compound  space group  functional  ρ_calc [g/cm^3]  mean nearest-neighbor separation [Å]  unit-cell parameter a [Å]  unit-cell edge length b [Å]  unit-cell parameter c [Å]  mean F NN distance [Å]
Cs2SiCl3F3  Fmm2  r2SCAN  3.224  2.265  9.461  10.03  9.924  1.672